Calculated properties

formula & system & method & remark & result \\
\hline
HfO2(001) (monoclinic, aminated, 3.8 bridging NH2 + 3.8 bridging OH per nm²) & C atom (in C5H7O2; bonded to 3 H and C; one of 2 alike) of reacted acetylacetone (enol) (split into C5H7O2 (on Hf) and H (on N)), adsorbed at an areal density of 0.95/nm² & r2SCAN ΔSCF on r2SCAN+rVV10 geometries & not checked against measurements; the surface is metastable, as it has a lower form; other products may be lower & core-level C 1s binding-energy shift (relative to C bonded to 3 H and C in gaseous Hacac, 1.50 Å from its heavy neighbour) -0.85 eV; initial-state part of the C 1s shift (relative to C bonded to 3 H and C in gaseous Hacac, 1.50 Å from its heavy neighbour) 0.40 eV; final-state (screening) part of the C 1s shift (relative to C bonded to 3 H and C in gaseous Hacac, 1.50 Å from its heavy neighbour) -1.25 eV \\
(101) surface of α-cristobalite SiO2 bearing 2.4 trimethylsiloxy and 2.4 OH groups per square nanometer & C atom (in C2H4O2; bonded to 2 O and C, and to C of the surface) of reacted acetic acid (turned into C3H7O2 (with CH3 from the slab, on Si)), adsorbed at an areal density of 0.61/nm² & PBEsol ΔSCF on r2SCAN+rVV10 geometries & not checked against measurements; one of several forms of this termination; other products may be lower & core-level C 1s binding-energy shift (relative to C bonded to 2 O and C in gaseous AcOH) -2.13 eV \\
adsorbate-free Ru(0001) & C atom (in CH3AlCl; bonded to 3 H and Al) of reacted AlMeCl2 (split into CH3AlCl (on Ru) and Cl (on Ru)), adsorbed at an areal density of 0.99/nm² & PBEsol ΔSCF on r2SCAN+rVV10 geometries & not checked against measurements; other products may be lower & core-level C 1s binding-energy shift (relative to C bonded to 3 H and Al in gaseous AlMeCl2, after adding the adsorbate-free surface's work function) -2.25 eV \\